Calculated properties

Q: What does r2SCAN+rVV10 give for C$_{10}$H$_{12}$ClCuNO$_4$ (P-1)?
A: The cell volume per atom is 9.5 A^3/atom.

Task: estimate the r2SCAN+rVV10 result for C18H24CuN2O12 (P-1).
Answer: electron effective mass m$_n$* (density of states) 7.5 mₑ, effective conduction band density of states (300 K) 5.2e+20 cm^-3, energy separation to the next conduction band of the same spin 0.42 eV, spin splitting between the conduction band edges 0.01 eV, hole DOS effective mass 14 mₑ and effective density of states in the valence band at 300 K 1.4e+21 cm^-3

Q: What does r2SCAN+U+rVV10 shifted to the HSE06 gap give for Br2 Co1 F1 Rb1 (P2$_1$/m)?
A: The refractive index at 589 nm nearly normal to the bc plane is 1.77, the refractive index at 589 nm at 4° to the c axis is 1.81 and the RI at 589 nm (along b) is 1.85.

Q: What does r2SCAN+rVV10 give for As1 Cs2 S5 (P-1)?
A: The energy above the hull (EAH) is 0.0 meV per atom, the E$_{coh}$ is 3.27 eV atom⁻¹ and the mass density is 3.31 g/cm^3.